{"compound": "W2C", "space_group": "P-31m", "system": "dissolved Y, rich limits set by the pure elements or spontaneous vacancies, ignoring other compounds", "method": "PBEsol on r2SCAN geometries", "remark": "the same calculation in r2SCAN missed its lab check", "equilibrium activation energy for diffusion by the W vacancy mechanism, relative to its most stable site (W-rich limit) [eV]": 4.91, "activation energy for W-vacancy-mediated diffusion at equilibrium under C-rich conditions, referenced to the most stable site [eV]": 4.80}